First-principles data

Within PET-MAD-S 1.6 (machine-learned potential), AlNaRbCsH6 (space group F-43m) (+0.5% biaxial strain in the (001) plane) is found to have an energy difference ΔE with respect to the unstrained lattice of 0.103 meV per atom and a mean in-plane stress (negative in compression) of 0.210 GPa.